Simulation summary

compound  space group  case  theory  remark  result
bare (0001) surface of α-Al$_2$O$_3$  -  ordered monolayer of the carboxylic acid C19H38O2 (R-COOH → RCOO* + H*, R = octadecyl, H* on a surface anion), packing density 2.56 molecules/nm², 1 per supercell  BEEF-vdW on rev-vdW-DF2 geometries  this kind of calculation missed its lab check; such changes were mostly too negative  change in work function on coating (the step in the vacuum level, with no band bending) -0.89 eV
α-quartz GeO$_2$  #152  hafnium dopant on a germanium site complexed with a germanium vacancy, charge 0, atom: O with 1 Ge at 1.72 Å and 1 Hf at 2.01 Å, 2.0 Å from the defect  HSE06 ΔSCF on r2SCAN geometries  such values missed their lab check  core-level O 1s binding-energy shift (relative to the perfect crystal) -1.22 eV
bare Si(100), with buckled dimers (p(2×2))  -  band of the C-C stretch of CH bonded to two C and Hf (mixed with the bend of CH bonded to two C and Hf; the higher in wavenumber of 2 such; 2 modes per cell) at the reacting site after the step HfCp(NMe2)3 → Hf(C5H5)(NMe2)2* + NMe2*, 1.2 nm² cell  PBEsol  not checked against measurements; the product may have lower forms  infrared intensity (per cell, field normal to the surface) 0.5 km/mol
CH2 adsorbed on Si-terminated IrSi(011) (axes b < a < c) precovered with 7.6 Si per nm²  -  1.57 nm² cell  rev-vdW-DF2  this method missed its lab check on clean surfaces  formation energy (against CH4(g) and H2(g)) -0.13 eV; change in adsorption energy from the clean surface (positive if weaker) -0.85 eV
AlN(0001), with three F for every four top Al atoms  -  Hf atom (bonded to 4 N, and to 2 F of the surface) of intact adsorbed Hf(NMe2)4, coverage 1.00 per nm²  PBEsol ΔSCF on r2SCAN+rVV10 geometries  not checked against measurements; the slab has an unscreened polarization field; partly dissociated, with a bond stretched by over 18%; a bond of the surface opens; less sure for a transition metal in a compound  core-level Hf 4f7/2 binding-energy shift (relative to Hf bonded to 4 N in gaseous Hf(NMe2)4) 1.99 eV
a-InGaZnO (In:Ga:Zn = 1:3:6)  -  O atom (bonded to 1 Ga and 3 Zn at 1.85 to 2.45 Å), melt-quench model no. 8, without defects  HSE06 on r2SCAN geometries  such values missed their lab check; a learned potential made the glass  quadrupole coupling C_Q of ¹⁷O 2.70 MHz
(Na, Ta) co-substituted perovskite SrTiO$_3$ (2 Na on Sr sites and 2 Ta on Ti sites per 8 formula units)  -  one quasi-random realization, no residual stress  LDA  not checked against measurements  energy relative to 0.75 perovskite SrTiO3 + 0.25 perovskite NaTaO3 58.8 meV per formula unit
HCO* on CO-precovered Ir(111), 3.9 CO nm⁻²  -  1.03 nm² surface supercell  optB88-vdW//rev-vdW-DF2  the same calculation in rev-vdW-DF2 missed its lab check on clean surfaces  formation energy (against CH4(g), H2O(g) and H2(g)) 1.29 eV; change in adsorption energy from the clean surface (positive if weaker) 0.19 eV